crystal	space group	case	functional	remark	result	experimental value
CdTe	P6_422	+1% uniaxial strain along [0001]	HSE06@PBE	doubtful: the step to a band edge, which was taken from another method's bands, may not hold here	calculated energy band gap 0.82 eV	unstrained CdTe (phase not stated): band gap = 1.44 eV (298 K, one of two phases listed, phase not identified)
Sc2InAlO6	R3	R3 order with 54% unlike pairs	rSCAN	doubtful: it includes the strain energy of another functional's geometry	total energy minus that of the R3 configuration in which 46% of pairs are unlike 5.606 meV per atom	-